First-principles data

With r²SCAN, we obtain for an O atom (bonded to 2 In and 2 Ga; 3.27 Å from the defect) at an O vacancy (charge 0; the missing O was bonded to 2 In and 2 Ga; nearest metals Ga at 1.5 Å, Ga at 1.7 Å, In at 2.3 Å, In at 2.4 Å and Ga at 3.4 Å) in amorphous oxide with a metal composition of In:Ga:Zn = 4:1:1 (remark: not checked against measurements; a learned potential made the glass; the structure isn't a minimum in HSE06; with the core hole its sign may differ) an O 1s BE shift (initial state only) vs. mean O BE of the defect-free film of 0.03 eV and a ΔEB(O 1s, initial state) with respect to the same site in the defect-free cell of -0.04 eV. With r²SCAN, we obtain for an O atom (bonded to 1 In and 3 Zn; 3.71 Å from the defect) at interstitial H (charge +1; as a hydroxyl; nearest metals Zn at 2.3 Å, In at 2.7 Å, Zn at 2.7 Å, Zn at 2.8 Å and In at 2.8 Å) in amorphous indium-zinc oxide (1:3 In:Zn) (remark: not checked against measurements; a learned potential made the glass; without the cell's charged background, about 0.2 eV higher per unit of positive charge; with the core hole its sign may differ) an O 1s BE shift (initial state only) vs. mean O BE of the defect-free film of -0.03 eV and a ΔEB(O 1s, initial state) with respect to the same site in the defect-free cell of 0.25 eV. Calculations on an O atom (neighbours Zn at 1.92 Å (which has 4 O), In at 2.15 Å (5 O), In at 2.25 Å (6 O), In at 2.33 Å (6 O)) in amorphous oxide with a metal composition of In:Ga:Zn = 5:1:6 (pristine, quenched model 4) with r²SCAN (remark: not checked against measurements; a learned potential made the glass) yield an O 1s BE shift (initial state only) vs. mean O BE of the defect-free film of 0.19 eV. Calculations on an O atom (bonded to 1 In and 2 Ga; to 3 Ga without the defect; 3.95 Å from the defect) at interstitial H (charge -1; as H on metal; nearest metals Ga at 1.8 Å, In at 2.0 Å, In at 2.7 Å, In at 3.1 Å and In at 3.4 Å) in amorphous indium-gallium oxide (1:1 In:Ga) with r²SCAN (remark: not checked against measurements; a learned potential made the glass; usually not the lowest form at this charge; includes a lasting rearrangement of the glass; without the cell's charged background, about 0.2 eV higher per unit of positive charge; with the core hole its sign may differ) yield an O 1s BE shift (initial state only) vs. mean O BE of the defect-free film of -0.30 eV and a ΔEB(O 1s, initial state) with respect to the same site in the defect-free cell of -0.24 eV. Calculations on an O atom (bonded to 3 In and 1 Zn; 2.70 Å from the defect) at interstitial H (charge -1; as a hydroxyl; nearest metals In at 2.6 Å, Zn at 2.6 Å, In at 2.7 Å, In at 2.8 Å and Zn at 2.9 Å) in amorphous oxide with a metal composition of In:Ga:Zn = 10:1:1 with r²SCAN (remark: not checked against measurements; a learned potential made the glass; it may ionize in a larger cell; metals trap two of the electrons, and in HSE06 such forms are almost never as stable as charge +1; without the cell's charged background, about 0.2 eV higher per unit of positive charge; with the core hole its sign may differ) yield an O 1s BE shift (initial state only) vs. mean O BE of the defect-free film of 0.01 eV and a ΔEB(O 1s, initial state) with respect to the same site in the defect-free cell of 0.01 eV. Calculations on an O atom (bonded to 1 In, 1 Ga and 1 Zn; to 1 In, 1 Ga and 2 Zn without the defect; 2.72 Å from the defect) at an O vacancy (charge 0; the missing O was bonded to 2 In and 1 Zn; nearest metals In at 1.6 Å, In at 1.7 Å, Zn at 2.2 Å, Ga at 3.2 Å and Zn at 3.3 Å) in low-density a-InGaZnO4 model with ρ = 5.24 g·cm⁻³ with r²SCAN (remark: not checked against measurements; a learned potential made the glass; with the core hole its sign may differ) yield an O 1s BE shift (initial state only) vs. mean O BE of the defect-free film of -0.37 eV and a ΔEB(O 1s, initial state) with respect to the same site in the defect-free cell of 0.08 eV. With r²SCAN, we obtain for an O atom (bonded to 2 Ga and 1 Zn; 3.04 Å from the defect) at an O vacancy holding two H (charge +2; as one H on metal and a hydroxyl; the missing O was bonded to 3 Ga; nearest metals Ga at 1.8 Å, Ga at 1.9 Å, Ga at 2.2 Å, Ga at 3.4 Å and Ga at 3.7 Å) in amorphous gallium-zinc oxide (5:1 Ga:Zn) (remark: not checked against measurements; a learned potential made the glass; without the cell's charged background, about 0.2 eV higher per unit of positive charge; with the core hole its sign may differ) an O 1s BE shift (initial state only) vs. mean O BE of the defect-free film of 0.47 eV and a ΔEB(O 1s, initial state) with respect to the same site in the defect-free cell of 0.37 eV. Calculations on an O atom (bonded to 2 Ga and 1 Zn; 3.89 Å from the defect) at interstitial H (charge -1; as H on metal; nearest metals In at 2.0 Å, In at 2.1 Å, In at 2.3 Å, Zn at 2.8 Å and Ga at 3.4 Å) in amorphous oxide with a metal composition of In:Ga:Zn = 5:1:3 with r²SCAN (remark: not checked against measurements; a learned potential made the glass; usually not the lowest form at this charge; without the cell's charged background, about 0.2 eV higher per unit of positive charge; with the core hole its sign may differ) yield an O 1s BE shift (initial state only) vs. mean O BE of the defect-free film of 0.02 eV and a ΔEB(O 1s, initial state) with respect to the same site in the defect-free cell of 0.14 eV.